DFT results

formula  space group  system  functional  remark  result
fluorite calcium fluoride  -  Ni interstitial (Niᵢ)  r2SCAN  a lower state may be missing  local moment on the Ni atom (charge +2, in its PAW sphere) 1.73 μB; local moment on the Ni atom (charge +1, in its PAW sphere) 0.96 μB
anatase titanium dioxide  I4₁/amd  Ni substituting for Ti (Ni_{Ti})  r2SCAN  -  local moment on the Ni atom (charge -1, in its PAW sphere) 0.84 μB; local moment on the Ni atom (charge -2, in its PAW sphere) 1.63 μB
ScAl₇N₈  Cm  Ni substituting for Sc (Ni_{Sc}), an ordered alloy  r2SCAN  -  local moment on the Ni atom (charge +1, in its PAW sphere) 1.29 μB; local moment on the Ni atom (charge 0, in its PAW sphere) 1.78 μB; local moment on the Ni atom (charge -1, in its PAW sphere) 1.55 μB; local moment on the Ni atom (charge -2, in its PAW sphere) 0.95 μB
PZT 50/50  R3m  Ni interstitial (Niᵢ)  r2SCAN  a lower state may be missing  local moment on the Ni atom (charge +1, in its PAW sphere) 0.89 μB